First-principles data

Experimentally, Fe0.6Co0.4 (alloy) has a magnetic anisotropy constant of 0.0045 MJ/m³ (293 K, K1). When tetragonal Fe3Co2 (P4/mmm, No. 123) is calculated with r²SCAN + SOC, the magnetocrystalline anisotropy coefficient is 0.14 MJ/m³, the anisotropy energy E_ani is 0.0097 meV per magnetic atom, the anisotropy field is 0.14 T, the magnetic hardness parameter κ is 0.17 and the theoretical (BH)_max is 255 kJ/m³.